Computed values

Compound	Space group	Case	Method	Remark	Onsite force constant Φii of the tantalum atom along any direction [eV/Å²]
BN	F-43m	Ta on B's site, charge +2	HSE06	from a small supercell, whose images affect the defect strongly	54.1